First-principles data

compound	space group	method	result
CePt	Cmcm	r2SCAN	ħω of the lowest plasmon 11.50 eV; spectral width of the hyperbolic regime 0.00 eV
platinum tetrafluoride (PtF4)	Fdd2	r2SCAN	polaron effective mass m*p (electron) 9.0 m₀
intermetallic Zr2Co2Zn	P4/mbm	r²SCAN+SOC	Zr orbital moment for magnetization along [1 −1 0] -0.008 μB
Fm-3m GeTe(100) on Pn-3m SiC2N4(100)	-	r²SCAN+rVV10 with HSE06 band edges	VBO (GeTe relative to SiC2N4) 3.31 eV; CBO (GeTe relative to SiC2N4) -1.99 eV